(011) GaP₃O₉ surface (space group P2₁/c), outermost layer a half-occupied layer of Ga₂O₆, subsurface P, from the bulk band edges; HSE06; electron affinity: 2.2 eV
(10-11) Cr₂C₃N₆ surface (space group R-3c), outermost layer N, subsurface CN, from the bulk band edges; r2SCAN; electron affinity: 4.7 eV
(110) Nd₂NCl₃ surface (space group Pbcn), outermost layer a half-occupied layer of Cl, subsurface Cl, from the bulk band edges; r2SCAN (remark: 4f levels left out); electron affinity: 2.5 eV
(001) In₄AsP₃ surface (space group Amm2), outermost layer a half-occupied layer of In, subsurface AsP, from the bulk band edges; HSE06; electron affinity: 3.9 eV
(01-12) Y₂C₃N₆ surface (space group R-3c), outermost layer N, subsurface C, from the bulk band edges; HSE06; electron affinity: 1.9 eV
(10-1) Na₂MnN₄H₈ surface (space group P2₁/c), outermost layer H, subsurface H (out of NaNH), NH₂ (out of NaN₃H₃), H, NaN₂H (out of NaN₃H₃), NaN (out of NaNH) and Mn, from the bulk band edges; r2SCAN; electron affinity: 1.8 eV
layered LiRhO2 (space group R-3m), (0001) surface, ending in half a plane of Li over O, from the bulk band edges; HSE06; electron affinity: 0.4 eV
(11-1) Cd₂Ge₂As₃P surface (space group C2), outermost layer P, subsurface CdGe, from the bulk band edges; r²SCAN+rVV10; electron affinity: 4.6 eV
MnHfO3 (space group R-3), (10-14) surface, ending in O over 2 O, from the bulk band edges; r²SCAN+U; electron affinity: 2.2 eV
Zn2Si2SbAs3 (space group C2), (11-1) surface, ending in ZnSiSbAs over ZnAs, from the bulk band edges; HSE06; electron affinity: 3.8 eV
(310) TaTiO₄ surface (space group I4₁md), outermost layer 2 O, subsurface 2 O, TiTa and 2 O, from the bulk band edges; r²SCAN+U; electron affinity: 3.9 eV
(100) Zr₃Ba₄O₁₀ surface (space group I4/mmm), outermost layer Zr3Ba4O10, subsurface Zr3Ba4O10, from the bulk band edges; r2SCAN; electron affinity: 0.9 eV
(11-20) Sr₃Ba₃As₂P₄ surface (space group P-62m), outermost layer Sr, subsurface 2 Sr, from the bulk band edges; r²SCAN+rVV10 (remark: The ionisation energy lies outside the usual range, so it may be wrong); electron affinity: 1.2 eV
(110) BeSe surface (space group P4₂/mnm), outermost layer a half-occupied layer of Be₂Se₂, subsurface Be, from the bulk band edges; r2SCAN; electron affinity: 2.8 eV
(10-10) SnMgNa₂ surface (space group P6₃/mmc), outermost layer a half-occupied layer of Mg, subsurface Na₂Sn, from the bulk band edges; r2SCAN; electron affinity: 2.6 eV
Yb4Mg3H14 (space group P-62m), (20-21) surface, ending in H (out of 5 H) over H, from the bulk band edges; r2SCAN; electron affinity: 2.0 eV